Calculated properties

formula & space group & system & method & partial charge q from Bader analysis of one Hf atom 2.4 Å away from the defect center, the lower in signed value of 2 types there [e] & Bader charge of one Hf atom 2.4 Å from the defect center (higher value of the 2 types at that distance) [e] & Bader charge of one O atom 2.5 Å from the defect center [e] & Bader charge of one O atom 2.7 Å from the defect center [e] & O Bader charge averaged over 2 atoms of the type with the lower signed value among 2 types 2.9 Å from the defect center [e] & Bader charge of one O atom 2.9 Å from the defect center (higher value of the 2 types at that distance) [e] \\
\hline
monoclinic HfO2 & P2_1/c & defect pair of Ba incorporated on the Hf sublattice and F incorporated on the O sublattice, defect charge -3, O site with CN = 3, host d(O–Hf) = 2.04–2.14 Å & DFT (r2SCAN) & 2.14 & 2.50 & -1.28 & -1.33 & -1.32 & -1.27 \\